DFT results

WC gives Li₂Ga₂SO₃ (No. 7) (remark: doubtful: it includes the strain energy of another functional's geometry) an alloy formation enthalpy from the Pna21 parent compounds LiGaO₂ and LiGaS₂ of 50.82 meV atom⁻¹.